1. Ru2TaNbN4 in P3m1, on the lattice of Ti2TaNbN4: rSCAN theoretical band-gap energy 0.0 eV
2. Cd₃Hg₂Se₄Te in Cm, no. 8: vdW-DF3-opt1 theoretical band-gap energy 0.0 eV